Computed values

Formula	Space group	System	experiment	Functional	Remark	Result
SrO	-	O migration by the vacancy mechanism, rock-salt, charge +2	-	RPA+ on HSE06's orbitals	not checked against measurements	migration energy for a single jump over the shortest distance (3.65 Å) 1.70 eV
LiTaO3	-	Ag migration by the interstitial mechanism, rhombohedral, charge +2, unpaired electrons: 1	-	RPA+ on r2SCAN's orbitals	this method missed its lab check	Em in the (0 0 1) plane 1.70 eV
3C-silicon carbide	F-43m	diffusion of interstitial zinc, q=+2	-	r2SCAN	-	3D migration energy barrier Em 1.85 eV
zinc-blende InAs	F-43m	In migration by the interstitial mechanism, charge: 3, path: the easiest	-	r2SCAN+rVV10 on a learned potential's paths	-	activation barrier for hopping 0.79 eV
α-quartz germania	-	diffusion of interstitial nitrogen, q=-1	-	r2SCAN	this method missed its lab check	energy barrier for migration in three dimensions 1.76 eV
garnet YAG	-	diffusion of interstitial cobalt, q=+3, unpaired electrons: 4	-	RPA+ on r2SCAN's orbitals	this method missed its lab check	energy barrier for migration in three dimensions 1.06 eV
monoclinic Cu2SiS3	Cc	diffusion of interstitial copper, ion charge: 1, path: the easiest	-	HSE06 on a learned potential's paths	-	activation barrier for hopping 0.17 eV
bulk 2H-molybdenum disulphide	-	diffusion of interstitial copper, q=+1	-	RPA+ on r2SCAN's orbitals	this method missed its lab check	Em in the (0 0 1) plane 0.36 eV
rhombohedral yttrium oxyfluoride	R-3m	diffusion of interstitial hydrogen, q=-1	-	HSE06	-	3D migration energy barrier Em 1.34 eV
fcc silver	Fm-3m	vacancy-assisted diffusion of substitutional palladium on silver sites	Ag (Fm-3m): activation energy of diffusion = 2.46 eV (for Pd, at 0.82-0.98 of melting point)	r2SCAN	-	3D migration energy barrier Em 1.01 eV; highest saddle-point energy for solute jumps 1.01 eV; activation energy for diffusion 1.87 eV; vacancy formation energy (VFE) 0.86 eV; vacancy–solute binding energy (positive values indicate attraction) 0.00 eV
rutile tin dioxide	P42/mnm	vacancy-assisted diffusion of substitutional hafnium on tin sites, q=-4	-	r2SCAN	r2SCAN's barrier changed by -0.36 eV from the smaller supercell to the larger, so it may not be converged in the cell's size	E_mig along [0 0 1] 3.38 eV; highest saddle-point energy for solute jumps 2.70 eV; upper bound on the 3D migration barrier 3.63 eV
zincblende boron arsenide	-	diffusion of interstitial carbon, q=0, unpaired electrons: 2	-	r2SCAN	If the spin changes on the way, to 0 unpaired electrons, the barrier in r2SCAN could be as low as 0.84 eV; If the spin changes on the way, to 0 unpaired electrons, the barrier in HSE06 could be as low as 0.78 eV; this method missed its lab check	energy barrier for migration in three dimensions 1.03 eV
C54 RuAl2	-	vacancy-mediated aluminum self-diffusion, path: the easiest	-	r2SCAN on a learned potential's paths	-	activation barrier for hopping 0.51 eV
Al2O3	-	F migration by the vacancy mechanism, corundum, on O's site, paired with a vacancy of O, charge +1	-	HSE06	At the highest saddle the closed shell isn't the lowest electronic state; this method missed its lab check	energy barrier for migration in three dimensions 4.79 eV
β-gallium(III) oxide	-	vacancy-assisted diffusion of substitutional scandium on gallium sites, q=-3	-	r2SCAN	r2SCAN's barrier changed by -0.47 eV from the smaller supercell to the larger, so it may not be converged in the cell's size; this method missed its lab check	migration energy Em parallel to [0 1 0] 1.84 eV
rutile titanium dioxide	-	vacancy-assisted diffusion of substitutional nitrogen on oxygen sites, q=+1	-	HSE06	The test that the top is a first-order saddle didn't settle; this method missed its lab check	energy barrier for migration in three dimensions 1.44 eV
tetragonal silver indium sulfide	-	diffusion of interstitial silver, ion charge: 1, path: the easiest	-	HSE06 on a learned potential's paths	-	activation barrier for hopping 0.13 eV
ordered ferroelectric Hf0.5Zr0.5O2	Pc	diffusion of interstitial potassium, q=+1	-	HSE06	-	E_mig along [0 0 1] 1.58 eV
zincblende boron nitride	-	diffusion of interstitial vanadium, q=+2, unpaired electrons: 3	-	r2SCAN	If the spin changes on the way, to 1 unpaired electrons, the barrier in r2SCAN could be as low as 1.42 eV; If the spin changes on the way, to 1 unpaired electrons, the barrier in HSE06 could be as low as 1.44 eV; this method missed its lab check	energy barrier for migration in three dimensions 2.17 eV
rocksalt magnesium oxide	-	diffusion of interstitial silver, q=+1	-	r2SCAN	this method missed its lab check	energy barrier for migration in three dimensions 0.09 eV
cuprite copper(I) oxide	Pn-3m	diffusion of interstitial fluorine, q=-1	-	r2SCAN	The lowest form's or the saddle's largest moves, in the smaller cell and then in HSE06, add up to over 0.8 Å, so HSE06's value is less sure	3D migration energy barrier Em 0.25 eV
rhombohedral Bi2Te3	R-3m	Te migration by the interstitial mechanism, path: the easiest	-	r2SCAN+rVV10 on a learned potential's paths	-	activation barrier for hopping 0.78 eV
SiGe	F-43m	V migration by the interstitial mechanism, ordered zinc-blende, charge 0, unpaired electrons: 1	-	HSE06	If the spin changes on the way, to 5 unpaired electrons, the barrier in r2SCAN could be as low as 0.89 eV; If the spin changes on the way, to 5 unpaired electrons, the barrier in HSE06 could be as low as 0.68 eV; If the spin changes on the way, to 3 unpaired electrons, the barrier in r2SCAN could be as low as 1.07 eV; If the spin changes on the way, to 3 unpaired electrons, the barrier in HSE06 could be as low as 0.86 eV	3D migration energy barrier Em 1.34 eV
diamond-cubic silicon	-	diffusion of interstitial copper, q=0, unpaired electrons: 1	-	r2SCAN	At the lowest form or the saddle a carrier is only weakly bound, and spreads over much of the supercell	energy barrier for migration in three dimensions 0.18 eV
CdTe	-	Mo migration by the interstitial mechanism, zinc-blende, charge +1, unpaired electrons: 5	-	RPA+ on r2SCAN's orbitals	this method missed its lab check	energy barrier for migration in three dimensions 0.25 eV
zincblende indium phosphide	-	diffusion of interstitial manganese, q=+2, unpaired electrons: 5	-	RPA+ on r2SCAN's orbitals	-	energy barrier for migration in three dimensions 0.88 eV
HfTiZn2In	Amm2	diffusion of interstitial zinc, path: the easiest	-	r2SCAN on a learned potential's paths	-	activation barrier for hopping 0.02 eV
rhombohedral LAO	-	diffusion of interstitial boron, q=+3	-	r2SCAN	this method missed its lab check	Em in the (0 0 1) plane 1.64 eV
wurtzite zinc oxide	-	vacancy-assisted diffusion of substitutional nitrogen on oxygen sites, q=+1	-	RPA+ on r2SCAN's orbitals	this method missed its lab check	Em in the (0 0 1) plane 1.66 eV
bixbyite indium(III) oxide	-	diffusion of interstitial gold, q=+1	-	HSE06	this method missed its lab check	energy barrier for migration in three dimensions 0.93 eV
wurtzite beryllium oxide	-	diffusion of interstitial sodium, q=+1	-	RPA+ on r2SCAN's orbitals	this method missed its lab check	Em in the (0 0 1) plane 0.66 eV
bulk 2H-tungsten diselenide	P63/mmc	diffusion of interstitial nitrogen, q=0, unpaired electrons: 1	-	HSE06	-	Em in the (0 0 1) plane 2.16 eV